Simulation summary

r2SCAN predicts that hexagonal BaPdO3 (barium palladium oxide) in P6_3cm (T = 300 K) has a lattice thermal conductivity of 11 W m-1 K-1, a κ_L at 100 nm grain size of 8.7 W m-1 K-1 and a lattice heat diffusivity of 5.0 mm²/s.
r2SCAN gives orthorhombic Hf3PdAl3 intermetallic in Cmcm an average Al Bader charge of -0.27 e.
r2SCAN gives Y3IrO7 in P21/m a V_zz(Ir) of 21.7 ×10²¹ V/m², an EFG asymmetry (Ir) of 0.65, an absolute value of eQV_zz/h at the iridium nucleus of 428 MHz and a maximum iridium nuclear quadrupole resonance (NQR) frequency of 228 MHz.
r2SCAN + spin-orbit coupling predicts that monoclinic GeMnO5Sn in C2/c has an anisotropy constant K of 0.031 MJ/m³ and a MAE of 0.019 meV per magnetic atom.
r2SCAN + spin-orbit coupling predicts that tetragonal V5Mn4Ir intermetallic in P4/mmm has an anisotropy constant K of 2.42 MJ/m³ and a MAE of 0.23 meV per magnetic atom.
r2SCAN predicts that rhombohedral Ca2Ir3O8 (calcium iridium oxide) in R-3m has a V_zz(Ir) of 13.9 ×10²¹ V/m² and an EFG asymmetry (Ir) of 0.15.
r2SCAN+rVV10 gives orthorhombic AuSn2Sb2 (gold tin antimonide) in Pbam a V_zz(Au) of -6.02 ×10²¹ V/m², an EFG asymmetry (Au) of 0.71, an absolute value of eQV_zz/h at the gold nucleus of 79.6 MHz and a maximum gold nuclear quadrupole resonance (NQR) frequency of 43.0 MHz.
r2SCAN gives monoclinic ordered Cs0.5Li0.5RuO4 in C2/m a spin-wave stiffness coefficient of 157 meV Å² and an A_exch of 0.60 pJ/m.
r2SCAN+rVV10 predicts that rhombohedral MnPt3Te8 (manganese platinum telluride) in R-3m has a V_zz(Pt) of -6.59 ×10²¹ V/m² and an EFG asymmetry (Pt) of 0.97.
r2SCAN+U shifted to the HSE06 gap gives orthorhombic CoAlF5 (cobalt aluminum fluoride) in Immm an energy at which direct absorption first reaches 1 per micrometre of 6.94 eV, a computed energy difference ΔE (absorption onset minus band gap) of 1.75 eV, an energy at which direct absorption first reaches 10 per micrometre of 7.38 eV, an α_direct at λ = 589 nm of 0.00 per μm and an ideal PCE at 0.5 μm absorber thickness (direct transitions only) of 0.0 %.
r2SCAN predicts that tetragonal LaPtZnAl2 intermetallic in P4/nmm has a V_zz(Pt) of 0.90 ×10²¹ V/m² and an EFG asymmetry (Pt) of 0.00.
r2SCAN+rVV10 gives RbCuAu2S2 in C2/m a V_zz(Au) of -45.0 ×10²¹ V/m², an EFG asymmetry (Au) of 0.09, an absolute value of eQV_zz/h at the gold nucleus of 595 MHz and a maximum gold nuclear quadrupole resonance (NQR) frequency of 298 MHz.
r2SCAN gives Rb2Sr2(CO3)3 in I213 a Rb RMS displacement per axis at 0 K of 0.052 angstrom, a Sr RMS displacement per axis at 0 K of 0.043 angstrom, a C RMS displacement per axis at 0 K of 0.055 angstrom and an O RMS displacement per axis at 0 K of 0.071 angstrom.
r2SCAN+U shifted to the HSE06 gap gives monoclinic Ba2CoO6Sb in C2/m a computed energy difference ΔE (absorption onset minus band gap) of 0.12 eV, an energy at which direct absorption first reaches 10 per micrometre of 3.29 eV, an α_direct at λ = 589 nm of 0.00 per μm and an ideal PCE at 0.5 μm absorber thickness (direct transitions only) of 7.5 %.
r2SCAN+rVV10 with HSE06 band edges predicts that P-4m2 Ga2AsP(100) [zincblende (110)] on I4/mmm Bi2O2Se(103) has a CBM of Ga2AsP relative to Bi2O2Se of 1.75 eV.
r2SCAN predicts that SbSe glass (atomic ratio Sb:Se = 19:81) has an ε(0) of 11.901.
HSE06 predicts that cobalt in an interstitial position in ZnSnO3 glass (site average) (remark: this method missed its lab check; a learned potential made the glass) has a vertical CTL (+4 → +3) vs. VBM of 1.01 eV, a vertical (Franck–Condon) +4 → +3 transition level below the CBM of 1.49 eV, a vertical CTL (+3 → +2) vs. VBM of 2.22 eV and a vertical (Franck–Condon) +3 → +2 transition level below the CBM of 0.28 eV.
r2SCAN+rVV10 predicts that CsHgAsSe3 in P21/c has a V_zz(Hg) of 45.5 ×10²¹ V/m² and an EFG asymmetry (Hg) of 0.08.
HSE06 with a spin-orbit shift predicts that a Bi2Te2Se/ZrNBr heterobilayer has a computed bandgap of ZrNBr of 2.579 eV and a computed bandgap of Bi2Te2Se of 0.506 eV.
r2SCAN gives Cu5AuGe in Cmmm a V_zz(Au) of 22.6 ×10²¹ V/m², an EFG asymmetry (Au) of 0.35, an absolute value of eQV_zz/h at the gold nucleus of 299 MHz and a maximum gold nuclear quadrupole resonance (NQR) frequency of 153 MHz.
r2SCAN+rVV10 gives a tetragonal Pb2ZrTiO6(110) [perovskite (100)]/tetragonal AlInAs2(001) [zincblende (100)] junction a work of separation W_sep of 1.68 J/m², a shortest interfacial contact distance of 1.82 angstrom and an interfacial dipole energy of -1.66 eV.
r2SCAN predicts that Hg2OsF8 in P-1 has an absolute value of eQV_zz/h at the osmium nucleus of 359 MHz and a maximum osmium nuclear quadrupole resonance (NQR) frequency of 189 MHz.
r2SCAN + spin-orbit coupling predicts that orthorhombic AgSSrTe2Y in Cmcm (remark: The undoped crystal's own electrons and holes change the coefficient by 10 μV/K or more up to 10¹⁸ per cm³ at 900 K, and the second set's often at heavier doping and lower temperature too. Those values hang on the gap, and on giving electrons and holes the same relaxation time. r2SCAN usually makes a gap too narrow. HSE06 gives these bands a gap of 1.39 eV) has a thermoelectric power of the undoped crystal at 600 K of 7 μV/K.
r2SCAN gives Ni2In on Ge(111) a γ_int of -0.45 J/m².